Computed values

HfVSe₄ (P2₁/m, No. 11), sheet, 2 ML
functional: rVV10
work function φ: 5.59 eV

CaRuRhC₂ (I4̄m2, No. 119), (1 0 0) surface, t_film = 11.1 Å
functional: HSE06 hybrid DFT
work function φ: 4.75 eV

ordered W₀.₅Mo₀.₅Pt₂, (110) film, ≈8 Å thick, Mo → Ti substitution at the outermost Mo sites
functional: r2SCAN meta-GGA
work function φ: 4.96 eV

Ba2LaAg6 (P6/mmm), (10-10) surface, 21.6 Å film
functional: AM05
work function φ: 2.20 eV

ScRhPtZn (F4̄3m, No. 216), (1 1 0) surface, t_film = 6.6 Å
functional: DFT-LDA
work function φ: 4.25 eV

ordered MoSe₁.₅Te₀.₅, I_Se center (site 2 of 3) in a sheet, sublattice concentration 1/18
functional: HSE06 hybrid DFT
remark: doubtful
work function φ: 4.41 eV

Zr3TaSe8, sheet
functional: DFT-LDA
work function φ: 5.34 eV

HfPo (P63/mmc), (11-20) surface, 5.6 Å film
functional: DFT (PBEsol)
work function φ: 3.74 eV

Cu2PSe4 (I-42m), (101) surface, 9.7 Å film
functional: HISS
work function φ: 6.15 eV

AgBrCl (Cm, No. 8), sheet, 2 ML
functional: DFT-LDA
remark: doubtful
work function φ: 6.49 eV

WPtNi (I4mm, No. 107), (1 0 0) surface, t_film = 4.1 Å
functional: r2SCAN meta-GGA
work function φ: 4.66 eV

NbSn₃S₈, Ta_Nb center in a sheet, sublattice concentration 1/4
functional: DFT (PBEsol)
work function φ: 5.66 eV

PdZn₅ (Cmmm, No. 65), (0 1 0) surface, t_film = 11.5 Å
functional: N12
work function φ: 4.02 eV

SrMgAu₂Ga₂ (P3̄m1, No. 164), (101̄0) surface, t_film = 3.9 Å
functional: r2SCAN+SOC
work function φ: 3.88 eV

MoIr₅ (C2/m, No. 12), (0 1 0) surface, t_film = 5.8 Å
functional: DFT (PBEsol)
work function φ: 5.20 eV

CoPS (Pmn2₁, No. 31), (0 1 0) surface, t_film = 13.1 Å
functional: DFT (PBEsol)
work function φ: 5.09 eV

Mg₄PdAl (I422, No. 97), (1 0 0) surface, t_film = 13.4 Å
functional: DFT-LDA
work function φ: 3.67 eV

Y₆GaTe₅ (C2/m, No. 12), (0 1 0) surface, t_film = 6.4 Å
functional: HSE06 hybrid DFT
work function φ: 2.96 eV

IrCo₃Te₈ (C2/m, No. 12), sheet, 2 ML
functional: r2SCAN+rVV10
work function φ: 5.05 eV

FeCo3Pd2 (P3m1), (11-20) surface, 7.8 Å film
functional: DFT (PBEsol)
work function φ: 4.61 eV

Sc₃RuPt₂ (P3̄m1, No. 164), (101̄0) surface, t_film = 7.9 Å
functional: DFT (PBEsol)
work function φ: 3.62 eV

YAuAgIn (F4̄3m, No. 216), (1 1 0) surface, t_film = 7.3 Å
functional: r2SCAN+rVV10
work function φ: 3.93 eV

Pd3S (Cmcm), (100) surface, 7.3 Å film
functional: r2SCAN meta-GGA
work function φ: 4.14 eV

SrRuGa, (101) film, ~8 Å thick, indexed on the ordered crystal's axes, outermost Ga replaced by Sn
functional: HSE06 hybrid DFT
remark: doubtful: this k-mesh is coarse for a metal
work function φ: 3.95 eV